{"compound": "a-InGaZnO4 (cooling rate 270 K/ps)", "system": "H atom (neighbours In at 1.78 Å (which has 4 O), Zn at 1.80 Å (4 O); nearest O at 2.55 and 2.70 Å) at an O vacancy holding one H (charge +1; as H on metal; the missing O was bonded to 2 In, 1 Ga and 1 Zn; nearest metals In at 2.0 Å, Zn at 2.2 Å, In at 2.8 Å, Ga at 3.3 Å and Ga at 3.5 Å)", "method": "r²SCAN", "remark": "such values missed their lab check, which had only other elements; a learned potential made the glass; includes a lasting rearrangement of the glass", "electric quadrupole coupling constant C_Q of the ²H nucleus [MHz]": 0.073, "EFG tensor asymmetry": 0.11}